DFT results

r2SCAN gives Cs2Pb(NO3)2Cl2 (I41/amd) a nitrogen electric field gradient (Vzz) of 0.26 ×10²¹ V/m², a quadrupole asymmetry parameter for nitrogen of 0.03, a N quadrupolar coupling constant CQ (absolute value) of 0.131 MHz, a highest N NQR frequency of 0.099 MHz, a chlorine electric field gradient (Vzz) of 8.26 ×10²¹ V/m² and a quadrupole asymmetry parameter for chlorine of 0.32. r2SCAN+rVV10 predicts that Nb₆HI₁₁ (#56) has a hydrogen electric field gradient (Vzz) of 0.096 ×10²¹ V/m², a quadrupole asymmetry parameter for hydrogen of 0.92, a H quadrupolar coupling constant CQ (absolute value) of 0.0066 MHz and a highest H NQR frequency of 0.0065 MHz. r2SCAN gives stillwellite-type LaSiBO₅ (#144) a lanthanum electric field gradient (Vzz) of -17.8 ×10²¹ V/m², a quadrupole asymmetry parameter for lanthanum of 0.40, a La quadrupolar coupling constant CQ (absolute value) of 88.7 MHz, a highest La NQR frequency of 18.7 MHz, a silicon electric field gradient (Vzz) of 4.01 ×10²¹ V/m² and a quadrupole asymmetry parameter for silicon of 0.95. r2SCAN gives Y₄ZnS₂ (#63) a zinc electric field gradient (Vzz) of -1.78 ×10²¹ V/m², a quadrupole asymmetry parameter for zinc of 0.05, a Zn quadrupolar coupling constant CQ (absolute value) of 5.25 MHz, a highest Zn NQR frequency of 1.57 MHz, a sulfur electric field gradient (Vzz) of -0.52 ×10²¹ V/m² and a quadrupole asymmetry parameter for sulfur of 0.85. r2SCAN+rVV10 gives CsHg₂VCl₈ (#2) a cesium electric field gradient (Vzz) of -6.39 ×10²¹ V/m², a quadrupole asymmetry parameter for cesium of 0.50, a Cs quadrupolar coupling constant CQ (absolute value) of 0.530 MHz, a highest Cs NQR frequency of 0.111 MHz, a vanadium electric field gradient (Vzz) of -7.11 ×10²¹ V/m² and a quadrupole asymmetry parameter for vanadium of 0.48. r2SCAN gives HfTiZn₂In (#38) a hafnium electric field gradient (Vzz) of -22.3 ×10²¹ V/m², a quadrupole asymmetry parameter for hafnium of 0.29, a Hf quadrupolar coupling constant CQ (absolute value) of 1814 MHz, a highest Hf NQR frequency of 385 MHz, a titanium electric field gradient (Vzz) of -3.98 ×10²¹ V/m² and a quadrupole asymmetry parameter for titanium of 0.57. r2SCAN+rVV10 predicts that C₁₅H₈F₃NO₂ (#9) has a nitrogen electric field gradient (Vzz) of -7.61 ×10²¹ V/m², a quadrupole asymmetry parameter for nitrogen of 0.19, a N quadrupolar coupling constant CQ (absolute value) of 3.76 MHz and a highest N NQR frequency of 3.00 MHz. r2SCAN predicts that Hf2RuIr (Cmcm) has a ruthenium electric field gradient (Vzz) of 4.39 ×10²¹ V/m², a quadrupole asymmetry parameter for ruthenium of 0.48, a Ru quadrupolar coupling constant CQ (absolute value) of 48.8 MHz and a highest Ru NQR frequency of 14.1 MHz. r2SCAN gives LiTlHgF6 (P-31c) a fluorine electric field gradient (Vzz) of 9.97 ×10²¹ V/m² and a quadrupole asymmetry parameter for fluorine of 0.73. r2SCAN predicts that YCoC₂ (#38) has a carbon electric field gradient (Vzz) of -2.79 ×10²¹ V/m² and a quadrupole asymmetry parameter for carbon of 0.94. r2SCAN gives Ca₂RuGe₂ (#12) a ruthenium electric field gradient (Vzz) of -3.17 ×10²¹ V/m², a quadrupole asymmetry parameter for ruthenium of 0.40, a Ru quadrupolar coupling constant CQ (absolute value) of 35.3 MHz and a highest Ru NQR frequency of 10.3 MHz. r2SCAN predicts that V₅CrMn₄ (#123) has a chromium electric field gradient (Vzz) of 2.28 ×10²¹ V/m², a quadrupole asymmetry parameter for chromium of 0.00, a Cr quadrupolar coupling constant CQ (absolute value) of 8.25 MHz and a highest Cr NQR frequency of 4.13 MHz. r2SCAN gives SrFeAgP (#129) a silver electric field gradient (Vzz) of 12.5 ×10²¹ V/m², a quadrupole asymmetry parameter for silver of 0.01, a phosphorus electric field gradient (Vzz) of 0.54 ×10²¹ V/m² and a quadrupole asymmetry parameter for phosphorus of 0.61. r2SCAN predicts that YScPt₂Ga₄ (#38) has an yttrium electric field gradient (Vzz) of -6.26 ×10²¹ V/m², a quadrupole asymmetry parameter for yttrium of 0.93, a scandium electric field gradient (Vzz) of -2.51 ×10²¹ V/m², a quadrupole asymmetry parameter for scandium of 0.88, a Sc quadrupolar coupling constant CQ (absolute value) of 13.4 MHz and a highest Sc NQR frequency of 2.63 MHz. r2SCAN gives CsBe2(BO3)F2 (R32) an oxygen electric field gradient (Vzz) of 6.08 ×10²¹ V/m², a quadrupole asymmetry parameter for oxygen of 0.58, an O quadrupolar coupling constant CQ (absolute value) of 3.76 MHz, a highest O NQR frequency of 1.07 MHz, a fluorine electric field gradient (Vzz) of 5.52 ×10²¹ V/m² and a quadrupole asymmetry parameter for fluorine of 0.00. r2SCAN predicts that Ba₃SrAu₄ (#229) has a barium electric field gradient (Vzz) of -2.84 ×10²¹ V/m², a quadrupole asymmetry parameter for barium of 0.00, a Ba quadrupolar coupling constant CQ (absolute value) of 16.2 MHz, a highest Ba NQR frequency of 8.09 MHz and a strontium electric field gradient (Vzz) of 0.00 ×10²¹ V/m². r2SCAN predicts that LaFeGa₂ (#65) has a lanthanum electric field gradient (Vzz) of 6.51 ×10²¹ V/m², a quadrupole asymmetry parameter for lanthanum of 0.30, a La quadrupolar coupling constant CQ (absolute value) of 32.4 MHz, a highest La NQR frequency of 6.89 MHz, an iron electric field gradient (Vzz) of -6.46 ×10²¹ V/m² and a quadrupole asymmetry parameter for iron of 0.11. r2SCAN gives ScPt₂Ge (#194) a scandium electric field gradient (Vzz) of -1.54 ×10²¹ V/m², a quadrupole asymmetry parameter for scandium of 0.00, a Sc quadrupolar coupling constant CQ (absolute value) of 8.20 MHz, a highest Sc NQR frequency of 1.76 MHz, a germanium electric field gradient (Vzz) of 11.3 ×10²¹ V/m² and a quadrupole asymmetry parameter for germanium of 0.00. r2SCAN predicts that Hf₃Ni₄Si₂ (#189) has a hafnium electric field gradient (Vzz) of 5.42 ×10²¹ V/m², a quadrupole asymmetry parameter for hafnium of 0.44, a Hf quadrupolar coupling constant CQ (absolute value) of 442 MHz, a highest Hf NQR frequency of 92.7 MHz, a silicon electric field gradient (Vzz) of -1.54 ×10²¹ V/m² and a quadrupole asymmetry parameter for silicon of 0.00. r2SCAN gives BaCu₂Si (#59) a barium electric field gradient (Vzz) of -12.2 ×10²¹ V/m², a quadrupole asymmetry parameter for barium of 0.01, a Ba quadrupolar coupling constant CQ (absolute value) of 69.6 MHz, a highest Ba NQR frequency of 34.8 MHz, a copper electric field gradient (Vzz) of 8.00 ×10²¹ V/m² and a quadrupole asymmetry parameter for copper of 0.09. r2SCAN gives CaLaN₄ (#5) a calcium electric field gradient (Vzz) of 1.64 ×10²¹ V/m², a quadrupole asymmetry parameter for calcium of 0.03, a Ca quadrupolar coupling constant CQ (absolute value) of 1.62 MHz, a highest Ca NQR frequency of 0.347 MHz, a lanthanum electric field gradient (Vzz) of 7.85 ×10²¹ V/m² and a quadrupole asymmetry parameter for lanthanum of 0.45. r2SCAN gives MgAl₂ (#227) a magnesium electric field gradient (Vzz) of 0.00 ×10²¹ V/m², an aluminum electric field gradient (Vzz) of -0.85 ×10²¹ V/m², a quadrupole asymmetry parameter for aluminum of 0.00, an Al quadrupolar coupling constant CQ (absolute value) of 3.00 MHz and a highest Al NQR frequency of 0.899 MHz. r2SCAN+rVV10 predicts that RbMgAuS₂ (#67) has a rubidium electric field gradient (Vzz) of 1.87 ×10²¹ V/m², a quadrupole asymmetry parameter for rubidium of 0.15, a Rb quadrupolar coupling constant CQ (absolute value) of 6.04 MHz, a highest Rb NQR frequency of 3.03 MHz, a magnesium electric field gradient (Vzz) of 1.49 ×10²¹ V/m² and a quadrupole asymmetry parameter for magnesium of 0.03. r2SCAN predicts that YScIr (#189) has an yttrium electric field gradient (Vzz) of 2.85 ×10²¹ V/m², a quadrupole asymmetry parameter for yttrium of 0.76, a scandium electric field gradient (Vzz) of -1.58 ×10²¹ V/m², a quadrupole asymmetry parameter for scandium of 0.46, a Sc quadrupolar coupling constant CQ (absolute value) of 8.40 MHz and a highest Sc NQR frequency of 1.76 MHz. r2SCAN predicts that Yb3Re2O10 (C2/m) has a rhenium electric field gradient (Vzz) of 15.8 ×10²¹ V/m², a quadrupole asymmetry parameter for rhenium of 0.49, a Re quadrupolar coupling constant CQ (absolute value) of 742 MHz and a highest Re NQR frequency of 213 MHz. r2SCAN gives ZrTi2InN (P4/mmm) a nitrogen electric field gradient (Vzz) of 0.98 ×10²¹ V/m², a quadrupole asymmetry parameter for nitrogen of 0.02, a N quadrupolar coupling constant CQ (absolute value) of 0.487 MHz and a highest N NQR frequency of 0.367 MHz. r2SCAN+rVV10 predicts that Rb3ZnBr6 (Cmc21) has a zinc electric field gradient (Vzz) of 0.74 ×10²¹ V/m², a quadrupole asymmetry parameter for zinc of 0.13, a Zn quadrupolar coupling constant CQ (absolute value) of 2.18 MHz and a highest Zn NQR frequency of 0.653 MHz. r2SCAN+rVV10 predicts that CsRbVS₃ (#12) has a cesium electric field gradient (Vzz) of 2.46 ×10²¹ V/m², a quadrupole asymmetry parameter for cesium of 0.13, a Cs quadrupolar coupling constant CQ (absolute value) of 0.204 MHz, a highest Cs NQR frequency of 0.044 MHz, a rubidium electric field gradient (Vzz) of -2.29 ×10²¹ V/m² and a quadrupole asymmetry parameter for rubidium of 0.85. r2SCAN gives Rb2CoRh2S4 (Fmmm) a rubidium electric field gradient (Vzz) of -2.61 ×10²¹ V/m², a quadrupole asymmetry parameter for rubidium of 0.41, a Rb quadrupolar coupling constant CQ (absolute value) of 8.41 MHz, a highest Rb NQR frequency of 4.32 MHz, a cobalt electric field gradient (Vzz) of 5.09 ×10²¹ V/m² and a quadrupole asymmetry parameter for cobalt of 0.21. r2SCAN predicts that Sr2GaAl7 (P-4m2) has a strontium electric field gradient (Vzz) of 1.64 ×10²¹ V/m², a quadrupole asymmetry parameter for strontium of 0.34, a Sr quadrupolar coupling constant CQ (absolute value) of 12.1 MHz, a highest Sr NQR frequency of 2.00 MHz, a gallium electric field gradient (Vzz) of -5.57 ×10²¹ V/m² and a quadrupole asymmetry parameter for gallium of 0.00. r2SCAN+rVV10 gives C₁₀H₂I₂O₂S₂ (#14) a hydrogen electric field gradient (Vzz) of 2.73 ×10²¹ V/m², a quadrupole asymmetry parameter for hydrogen of 0.05, a H quadrupolar coupling constant CQ (absolute value) of 0.189 MHz, a highest H NQR frequency of 0.144 MHz, an oxygen electric field gradient (Vzz) of -17.6 ×10²¹ V/m² and a quadrupole asymmetry parameter for oxygen of 0.19. r2SCAN gives Y₄PtBi (#11) a bismuth electric field gradient (Vzz) of -21.9 ×10²¹ V/m², a quadrupole asymmetry parameter for bismuth of 0.06, a Bi quadrupolar coupling constant CQ (absolute value) of 223 MHz and a highest Bi NQR frequency of 37.2 MHz.